Calculated properties

Compound & Symmetry & System & Functional & Remark & Result \\
\hline
Ga$_3$Pt$_4$Sr$_2$As & C222 & - & DFT-HSE06 & - & N(E) within ~0.4 eV of E$_F$ 0.290 states/eV per atom \\
BiInMg & Pnma & neutral Bi$_\text{In}$ defect, 24-atom cell & DFT-HSE06 & - & N(E) within ~0.4 eV of E$_F$ 0.279 states/eV per atom \\
GaNi$_4$Ir$_2$Si & P$\bar{4}$m2 & In$_\text{Si}$ defect, 1 in 4 & DFT-PBEsol & - & N(E) within ~0.4 eV of E$_F$ 1.072 states/eV per atom; near-E$_F$ spin polarization -17.31 %; net spin magnetic moment per cell 5.768 μ_B; max. atomic spin moment m$_s$ 0.547 μ_B \\
Hf2Zr2TaS10 & P-3m1 & neutral S vacancy (site 1 of 5), 45-atom cell & optB88-vdW & - & N(E) within ~0.4 eV of E$_F$ 0.341 states/eV per atom \\
GaRh$_2$LaGe & I4mm & In$_\text{Ga}$ defect, 1 in 5 & DFT-r2SCAN & - & N(E) within ~0.4 eV of E$_F$ 0.482 states/eV per atom \\
GaAgMgCa & F$\bar{4}$3m & Li$_\text{Ag}$ defect, 1 in 8 & DFT-r2SCAN & - & N(E) within ~0.4 eV of E$_F$ 0.421 states/eV per atom \\
(010) RuSb surface & Pnma & 9.5 Å film & DFT-r2SCAN & - & N(E) within ~0.4 eV of E$_F$ 0.933 states/eV per atom \\
Ag$_3$SiTe$_4$ & I$\bar{4}$2m & Br$_\text{Te}$ defect, 1 in 16 & HSE03 & - & N(E) within ~0.4 eV of E$_F$ 0.438 states/eV per atom \\
In$_8$Ag$_3$Au & Pm$\bar{3}$m & - & DFT-PBEsol & - & N(E) within ~0.4 eV of E$_F$ 0.354 states/eV per atom \\
InPd$_9$Mg$_2$ & P4/mmm & neutral In$_\text{Pd}$ defect (site 4 of 4), 24-atom cell & DFT-PBEsol & - & N(E) within ~0.4 eV of E$_F$ 0.686 states/eV per atom \\
AlInLa & Pnma & Tl$_\text{In}$ defect, 25% Tl & mBEEF & - & N(E) within ~0.4 eV of E$_F$ 0.644 states/eV per atom \\
Mn$_3$VTe$_8$ & - & Cr$_\text{Mn}$ defect in a sheet, 1 in 9 & DFT-PBEsol & - & N(E) within ~0.4 eV of E$_F$ 0.619 states/eV per atom; near-E$_F$ spin polarization -2.40 %; max. atomic spin moment m$_s$ 2.790 μ_B \\
Ru2Al3 & I4/mmm & Ta substituting for Ru, 1 in 10 & rev-vdW-DF2 & - & N(E) within ~0.4 eV of E$_F$ 0.297 states/eV per atom \\
Al$_3$CoHf$_2$ & P6$_3$/mmc & neutral Al$_\text{Hf}$ defect, 36-atom cell & DFT-PBEsol & - & N(E) within ~0.4 eV of E$_F$ 0.800 states/eV per atom; net spin magnetic moment per cell 0.000 μ_B; max. atomic spin moment m$_s$ 0.000 μ_B \\
SnAuSb & F$\bar{4}$3m & neutral Au$_\text{i}$ defect, 24-atom cell & DFT (LDA) & - & N(E) within ~0.4 eV of E$_F$ 0.389 states/eV per atom \\
C14 WBe$_2$ & P6$_3$/mmc & neutral V$_\text{Be}$ defect (site 2 of 2), 36-atom cell & DFT-PBEsol & - & N(E) within ~0.4 eV of E$_F$ 0.279 states/eV per atom \\
Al$_7$Ag$_4$Ca$_3$ & P$\bar{1}$ & - & r2SCAN+D3(BJ) & - & N(E) within ~0.4 eV of E$_F$ 0.352 states/eV per atom \\
SnPt11Al4 & Pm & close pair & DFT-r2SCAN & - & N(E) within ~0.4 eV of E$_F$ 0.242 states/eV per atom \\
(100) perovskite OsNaO$_3$ surface & - & 5.4 Å film & vdW-DF-cx & - & N(E) within ~0.4 eV of E$_F$ 0.622 states/eV per atom \\
NiRu$_3$Zr$_2$SiGe$_2$ & Pm & - & DFT-PBEsol & - & N(E) within ~0.4 eV of E$_F$ 0.639 states/eV per atom; VRH shear modulus G 60.16 GPa; VRH Young's modulus 163.6 GPa; highest Γ-point phonon frequency of the simulation cell 409.2 1/cm; VRH Poisson's ratio 0.360; longitudinal sound velocity v$_l$ (polycrystalline) 5.599 km s⁻¹ \\
La$_5$BaS$_8$ & I$\bar{4}$ & neutral V$_\text{La}$ defect (site 1 of 2), 28-atom cell & DFT-PBEsol & doubtful: the cell, or its vacuum, may be too small for this result & N(E) within ~0.4 eV of E$_F$ 0.468 states/eV per atom \\
AlGa$_4$Cu & I4/mcm & - & OFR2 & - & N(E) within ~0.4 eV of E$_F$ 0.318 states/eV per atom \\
Al$_3$Ru$_5$Ta$_2$ & P$\bar{1}$ & - & r2SCAN+D3(BJ) & - & N(E) within ~0.4 eV of E$_F$ 0.370 states/eV per atom \\
NiIr$_3$Fe$_4$ & C2/m & Os$_\text{Fe}$ defect, 1 in 16 & DFT-r2SCAN & not the ground state; doubtful: it relaxed to a cell whose proportions differ from the given one's by over 8% & N(E) within ~0.4 eV of E$_F$ 0.787 states/eV per atom; near-E$_F$ spin polarization -26.91 %; net spin magnetic moment per cell 57.83 μ_B; max. atomic spin moment m$_s$ 3.299 μ_B \\
Si4C3Ge & Amm2 & Sb substituting for Ge, 1 in 4 & DFT-r2SCAN & - & N(E) within ~0.4 eV of E$_F$ 0.088 states/eV per atom \\
Y2RhSi3 & P63/mmc & - & OFR2 & - & N(E) within ~0.4 eV of E$_F$ 0.316 states/eV per atom \\
W$_2$Nb$_4$C$_5$ & C2 & - & DFT-r2SCAN & - & N(E) within ~0.4 eV of E$_F$ 0.379 states/eV per atom \\
C15 ZrMo2 & Fd-3m & - & DFT-PBEsol & - & N(E) within ~0.4 eV of E$_F$ 0.626 states/eV per atom \\
NbTaMo7 & Fmm2 & - & BEEF-vdW & - & N(E) within ~0.4 eV of E$_F$ 0.556 states/eV per atom; ΔE$_{mix}$ vs. I4/mmm NbMo$_8$ and I4/mmm NbTa$_8$ -43.46 meV atom⁻¹ \\
Zn$_2$Ag$_4$YSr$_9$ & Cm & far pair & vdW-DF-cx & - & N(E) within ~0.4 eV of E$_F$ 0.885 states/eV per atom \\
Rh$_2$MnSc & P4/mmm & - & DFT-r2SCAN & - & N(E) within ~0.4 eV of E$_F$ 0.454 states/eV per atom; near-E$_F$ spin polarization 29.22 %; max. atomic spin moment m$_s$ 4.035 μ_B \\
AuBiOS & Cmme & neutral Bi-on-S antisite, 32-atom cell & DFT (LDA) & - & N(E) within ~0.4 eV of E$_F$ 0.160 states/eV per atom \\